Ba4BiSbO8 [Cmmm, #65] was studied in r2SCAN meta-GGA, where its calculated direct gap E_g^dir equals 2.56 eV and its calculated band gap with SOC equals 1.92 eV. Within r2SCAN meta-GGA, Mg2Rh2P [P4/mbm, #127] is found to have an average Bader charge of Mg of 1.58 e, an average Bader charge of Rh of -1.33 e and an average Bader charge of P of -0.49 e. CuCoOS [P21/m, #11] was studied in r2SCAN meta-GGA, where its enthalpy of formation equals -0.33 eV atom⁻¹. Within r2SCAN meta-GGA, La6Mg23Ru [Fm-3m, #225] is found to have a compression modulus of 40 GPa. Within r2SCAN shifted to the HSE06 gap, Cs2RbF3 [I4/mmm, #139] is found to have a static index of refraction (electronic only) of 1.49, an ion-clamped dielectric constant of 2.23, a RI at 589 nm of 1.50, a long-wavelength Δn of 0.000, a birefringence at a wavelength of 589 nm of 0.000 and a ν_d of 79. BaNiPdO4 [Imma, #74] was studied in HSE06 hybrid DFT, where its maximum absolute site-projected moment within Ni spheres equals 1.71 Bohr magnetons. Within r2SCAN meta-GGA, ScZr6In [P-6m2, #187] is found to have an average Bader charge of Sc of 1.16 e, an average Bader charge of Zr of 0.02 e and an average Bader charge of In of -1.27 e. NiRh2Zn4 [I4/mmm, #139] was studied in r2SCAN meta-GGA, where its ρ × λ (worst axis) equals 28.7 ×10⁻¹⁶ Ω m². C16H15FN2O4 [P-1, #2] was studied in r2SCAN+rVV10, where its zz component of the F electric-field-gradient tensor in its principal axis system equals 27.5 ×10²¹ V/m² and its η of the EFG at F equals 0.19. Within r2SCAN+rVV10, Hg(NO3)(OH) [P21/c, #14] (remark: elastically unstable) is found to have a C46 of 0.2 GPa. Within r2SCAN meta-GGA, Sc3Au2Zn [P4/mmm, #123] is found to have an interband imaginary permittivity ε″ at 0.5 eV of 74, an interband imaginary permittivity ε″ at 0.75 eV of 35, an interband imaginary permittivity ε″ at 1 eV of 15, an interband imaginary permittivity ε″ at 1.25 eV of 13, an interband imaginary permittivity ε″ at 1.5 eV of 11 and an interband imaginary permittivity ε″ at 2 eV of 8.7. Within r2SCAN meta-GGA, SrMgSn [P63mc] is found to have a L* (CIELAB colour) of 82, a colour parameter a* of -3, a CIELAB b* of 7 and a CIE 1976 a,b chroma of 8. Within r2SCAN+rVV10, Ra2PbSe3 [Immm, #71] is found to have a CBM effective mass of 0.27 m0. Ca5YS6 [C2/m, #12] was studied in r2SCAN meta-GGA, where its C46 equals 13.6 GPa. Within r2SCAN+rVV10, Cu4ZrTe4 [I-42m, #121] is found to have a Pugh's ratio B/G of 2.04, a longitudinal acoustic velocity of 3.91 km/s, a transverse elastic wave velocity v_t of 2.13 km/s, an average sound speed v_avg of 2.37 km/s, a Debye characteristic temperature of 244 K and a minimum lattice thermal conductivity κ_min of 0.54 W/(m·K). Within HSE06 hybrid DFT, CuAuS4 [P2/c, #13] is found to have a calculated energy gap of 0.67 eV. Ta2Cr3Si [R-3m, #166] was studied in r2SCAN meta-GGA, where its electronic DOS at the Fermi energy equals 0.33 per eV per atom. Within r2SCAN meta-GGA, Sr4IrAu [P4/mmm, #123] is found to have a real part of the dielectric constant at a wavelength of 633 nm of -8.6 and an ε″(633 nm) of 14. SrLaCuTe3 [Pnma, #62] was studied in r2SCAN+rVV10, where its band center ε_5s − E_VBM of occupied Te states equals -10.65 eV, its Te 5p electron count per atom (filled states) equals 4.9 and its band center ε_5p − E_VBM of occupied Te states equals -2.26 eV. Co4Cu [I4/m, #87] was studied in r2SCAN meta-GGA, where its real part of the dielectric constant at a wavelength of 633 nm equals -7.9 and its ε″(633 nm) equals 18. Within r2SCAN meta-GGA, SrIn4 [Cmcm] is found to have an abs. cross section per particle volume (small sphere in water, 400–700 nm) of 13 μm²/μm³ and an abs. cross section per particle volume (small sphere in water, 700–1350 nm) of 2.6 μm²/μm³. Within r2SCAN+U, FeNbO4 [I-4m2, #119] is found to have a hole eff. mass (ab plane) of 2.6 m0 and an effective mass of holes in the c direction of 1.7 m0. Co23B6 [Fm-3m, #225] was studied in r2SCAN meta-GGA, where its intraband plasma frequency equals 2.74 eV, its RMS Fermi velocity equals 1.99 ×10⁵ m/s, its ρ·λ equals 17.4 ×10⁻¹⁶ Ω m² and its transport spin polarization equals 61 %. CuRhF5 [C2/c, #15] was studied in r2SCAN+rVV10, where its first-neighbor distance r(Cu–F) equals 1.91 Å and its first-neighbor distance r(Rh–F) equals 1.97 Å.